{"compound": "Zn2NiTa2O8", "space_group": "C2/c", "method": "DFT-r2SCAN", "calculated band gap E_g [eV]": 2.72}